First-principles data

ωB97X-D3(BJ) gives gaseous WOBr2⁻ (doublet, anion of: dibromooxotungsten) a zero-point energy EZP of 0.117 eV.